First-principles data

- triclinic C10H11NO4 (P-1): r2SCAN+rVV10 first-order pressure coefficient of the electronic gap -132 meV/GPa, calculated band-gap deformation potential dE_g/d ln V 1.71 eV, calculated direct-gap volume deformation potential aV 1.31 eV, K 12.9 GPa
- cubic rubidium calcium hydride (RbCaH3) (Pm-3m): DFT (r2SCAN) first-order pressure coefficient of the electronic gap -26.5 meV/GPa, calculated band-gap deformation potential dE_g/d ln V 0.68 eV, calculated direct-gap volume deformation potential aV 0.68 eV, K 25.8 GPa
- orthorhombic YSc2CuAl3Ge2 (Amm2): DFT (r2SCAN) shear elastic modulus 62.9 GPa, tensile modulus 155 GPa, Poisson's ratio σ 0.23, density ρ 4.81 g cm⁻³, K 96.4 GPa, universal elastic anisotropy (AU) 0.33
- monoclinic C4H12N2O13Si6 (C2/c): r2SCAN+rVV10 mean Bader basin volume V_Bader of N 10.8 Å^3, mean Bader basin volume V_Bader of H 4.6 Å^3, mean Bader basin volume V_Bader of Si 2.7 Å^3, mean Bader basin volume V_Bader of C 7.8 Å^3, mean Bader basin volume V_Bader of O 17.9 Å^3
- triclinic distrontium diborate (Sr2B2O5) (P-1): DFT (r2SCAN) second-order elastic constant C44 39.8 GPa, second-order elastic constant C55 35.3 GPa, second-order elastic constant C66 30.4 GPa, second-order elastic constant C14 -5.2 GPa, second-order elastic constant C15 2.5 GPa, second-order elastic constant C16 -6.9 GPa
- tetragonal CrRh5Pd2 (I4/mmm): DFT (r2SCAN) EFG Vzz (Cr) -1.18 ×10²¹ V/m², asymmetry parameter η of the Cr EFG tensor 0.00, size of the Cr NMR quadrupolar coupling CQ 4.28 MHz, position of the highest-frequency peak in the chromium NQR spectrum 2.14 MHz, EFG Vzz (Pd) 1.29 ×10²¹ V/m², asymmetry parameter η of the Pd EFG tensor 0.00
- tetragonal Li2HfZrPt2Ga2 (P-4m2): DFT (r2SCAN) me* in the ab plane 1.7 mₑ, electron m* (∥ c) 1.6 mₑ
- AgInNpS4 (Imma): DFT (r2SCAN) formation enthalpy -1.1 eV/atom